Calculated properties

GaAu2Sr2Si [P-6m2, hexagonal] by DFT-r2SCAN => energy of formation -0.7 eV/atom
Bi2Pb2BaSb2 [R-3m, rhombohedral] by r²SCAN+rVV10 => energy of formation -0.4 eV/atom
RbPt2B2 [C2/m] by DFT-PBEsol => energy of formation -0.3 eV/atom
FeTc2P4 [Cm, monoclinic] by DFT-r2SCAN => energy of formation -0.5 eV/atom
beta′-MoO3 [P21/c] by r²SCAN+rVV10 => energy of formation -2.1 eV/atom; vs expt.: MoO3 (Pnma): formation enthalpy -174 kcal/mol (298 K)
AgLi3H [P4/mmm, tetragonal] by DFT-r2SCAN => energy of formation -0.2 eV/atom
NbTaTe2I2 [C2/m, monoclinic] by r²SCAN+rVV10 => energy of formation -0.5 eV/atom
ordered Hg0.5Zn1.5Al [P6_3/mmc, hexagonal] by DFT-r2SCAN => energy of formation 0.1 eV/atom